crystal & symmetry & system & theory & remark & defect formation energy ΔHD,q (q = -2, EF = EV) [eV] & defect formation energy ΔHD,q (q = -4, EF = EV) [eV] & defect formation energy ΔHD,q (q = -5, EF = EV) [eV] & defect formation energy ΔHD,q (q = -6, EF = EV) [eV] \\
\hline
In2MoO6 & P42/mnm & vacant Mo site (VMo), at the chemical potential limit most favorable to the defect & r2SCAN with HSE06 band edges & further charges may be stable & 12.50 & 14.81 & 16.39 & 18.31 \\